SnSi4C2Ge3 (Imm2) by GAM → calculated E_gap 0.00 eV
Ba5Zn3Cd3 (P-6m2) by HSE06 (remark: doubtful: it includes the strain energy of another functional's geometry) → energy of mixing ΔE_mix (reference states: Ba5Zn6 and Ba5Cd6, both in space group P-6m2) -5.315 meV/atom
Cu2Cr3SbSe8 (R-3m), point defect H_i^×, relative to the pure elements, supercell of 28 atoms by MACE-MPA-0 (machine-learned potential) → E_form 0.52 eV
ScRh4Ga3 (R-3m), (10-10) surface, 3.7 Å film by HSEsol → work function φ 4.40 eV
TiRuPtAl (P4mm), point defect Nb_Ti, site fraction 1/8 by HSE06 → average DOS within approximately ±0.4 eV of the Fermi level 0.361 states/eV per atom
L-Mg2NF, point defect P_N, site fraction 1/10 by HSE06 → ΔE_sub 2.20 eV
Mo4Co4GeSi3 (C2), point defect Al_Si (site 1 of 2), site fraction 1/9 by PBEsol → ΔE_sub 0.34 eV
Rb2AgCl7 (C2/m) by PBEsol → E_form -1.01 eV/atom
MoPt2Si3 (Pmc21), point defect Sn_Si (next to 1 Mo, 5 Pt and 2 Si), site fraction 1/12 by r²SCAN+SOC → ΔE_sub 1.12 eV
Ag2Al (P-62m) by WC → average DOS within approximately ±0.4 eV of the Fermi level 0.268 states/eV per atom
(110)-oriented TiS surface (I41md), film thickness 11.3 Å by HISS → E_vac − E_CBM 2.68 eV
H4CoO2Br2 (C2/m), point defect S_Br, site fraction 1/6 by TM → total spin magnetic moment of the cell 8 μB, largest on-site spin moment 2.562 μB
SrGe2P2 (R-3m), sheet, 2 layers by rVV10 → cleavage energy 0.74 J m-2
(100)-oriented In3Al2AsSb4 surface (C2), film thickness 14.9 Å by PBEsol → surface energy σ 0.65 J m-2
HfPdCuSi2 (I-4m2) by LDA (remark: doubtful: it includes the strain energy of another functional's geometry) → E_form -0.64 eV/atom
(10-11)-oriented Y4SeS2 surface (R-3m), film thickness 13.3 Å by BEEF-vdW → average DOS within approximately ±0.2 eV of the Fermi level 0.706 states/eV per atom
TlCdCrCl6 (P312), point defect V_Cl^×, cell size N_atoms = 27 by PBE0-1/3 → calculated highest occupied to lowest unoccupied eigenvalue gap 4.017 eV, total spin magnetic moment of the cell 10 μB, largest on-site spin moment 3.600 μB
NiAu2Zn3 (P4/mmm) by HSE06 → calculated E_gap 0.00 eV
Cs3Bi3S3Te2Se (Cm) by PBEsol → mean atomic volume 33.4 Å³ per atom
MgPSe3 (R-3), sheet, 1-layer by rVV10 (remark: doubtful: two programs disagree under rVV10) → me* 0.42 m_0
Zr5SnGe2 (Fmmm), point defect Al_Sn, site fraction 1/4 by r2SCAN → average DOS within approximately ±0.4 eV of the Fermi level 0.925 states/eV per atom
Fe6Co3PtNi2 (P4/mmm), point defect Pd_Ni, with 25% palladium by r2SCAN → average DOS within approximately ±0.4 eV of the Fermi level 0.627 states/eV per atom, spin polarization near the Fermi level -58.92 %, total spin magnetic moment of the cell 48.85 μB, largest on-site spin moment 3.049 μB
Li2FeAlO4 (Pmn21), point defect N_O (site 2 of 3), site fraction 1/16 by PBEsol → lattice constant a 6.198 Å, b-axis lattice constant 5.532 Å, cell parameter along the c axis 4.876 Å, mean dopant–neighbour distance over the 4 closest atoms 1.920 Å, per-atom volume change ΔV/V0 -0.245 %
(100)-oriented Ag2InBS4 surface (I-4), film thickness 5.5 Å by HSE06 → calculated E_gap 2.13 eV
(001)-oriented Ti3Nb2C2N3 surface (I4/mmm), film thickness 10.8 Å by PET-OMAD-S (machine-learned potential) → surface energy σ 2.17 J m-2
NaBa3N (P63/mmc) by r2SCAN → average DOS within approximately ±0.4 eV of the Fermi level 0.719 states/eV per atom
Sr2IrCdIn (Cm) by HSE06 → calculated E_gap 0.00 eV
(010)-oriented K2S2O5 surface (P21/m), film thickness 6.1 Å by HISS → E_vac − E_VBM 6.86 eV
W2IrCo (P4/mmm), point defect Ir_W^×, relative to the pure elements, supercell of 32 atoms by BEEF-vdW → E_form -0.14 eV
Mg2CdO3 (C2/c) by MACE-MPA-0 (machine-learned potential) → Voigt–Reuss–Hill shear modulus 73.18 GPa, isotropic Young's modulus in the Voigt–Reuss–Hill (VRH) scheme 186.0 GPa, νH 0.271, longitudinal sound speed in the polycrystalline material 6.670 km/s, polycrystalline shear wave velocity 3.741 km/s, ΘD (elastic) 556.3 K
Al4CO4 (Cmc21), point defect Mo_Al (site 1 of 3), site fraction 1/24 by PBEsol (remark: doubtful) → largest on-site spin moment 0.459 μB
ScCoPdAl (F-43m), (110) surface, 6.5 Å film by PBEsol → average DOS within approximately ±0.2 eV of the Fermi level 0.789 states/eV per atom, spin polarization near the Fermi level 1.22 %